Calculated properties

- gas-phase reaction AlF3(PMe3) → AlF3 + PMe3: a collision-limit estimate on ωB97M-V//PBE0-D3(BJ) (remark: not checked against measurements) log₁₀ of the upper-bound high-pressure-limit rate coefficient in s⁻¹ at 200 °C 2.0, log₁₀ of the upper-bound high-pressure-limit rate coefficient in s⁻¹ at 300 °C 4.8, log₁₀ of the upper-bound high-pressure-limit rate coefficient in s⁻¹ at 400 °C 6.7